First-principles data

Within transition-state theory on rev-vdW-DF2 with r²SCAN+rVV10's prefactor, a single Pd adatom on Si(100)-(2×1):H (1 H per Si dimer atom) (remark: the same calculation in r2SCAN+rVV10 missed its lab check on barriers; the adatom is metastable, as it's lower once it enters or rearranges the surface) is found to have a rate constant k_hop(25 °C) per path, second easiest direction of 4200 s⁻¹, a rate constant k_hop(100 °C) per path, second easiest direction of 250000 s⁻¹, a rate constant k_hop(250 °C) per path, second easiest direction of 2.6e+07 s⁻¹ and a rate constant k_hop(400 °C) per path, second easiest direction of 3.5e+08 s⁻¹.
Within transition-state theory on PBEsol with r²SCAN+rVV10's prefactor, a Re adatom on W(100) (remark: the same calculation in r2SCAN+rVV10 missed its lab check on barriers) is found to have a rate constant k_hop(25 °C) per path, second easiest direction of 2.4e-32 s⁻¹, a rate constant k_hop(100 °C) per path, second easiest direction of 1.7e-23 s⁻¹, a rate constant k_hop(250 °C) per path, second easiest direction of 2.2e-13 s⁻¹ and a rate constant k_hop(400 °C) per path, second easiest direction of 8.7e-08 s⁻¹.